First-principles data

crystal & space group & system & method & lowest optical phonon frequency at Γ (imaginary shown as negative) [cm-1] \\
\hline
cubic LaAlO$_3$ & #221 & [110] axis strained uniaxially by +2% & PBE & 108.3 \\
LuBiAl$_2$O$_6$ & #123 & - & PBE & -252.7 \\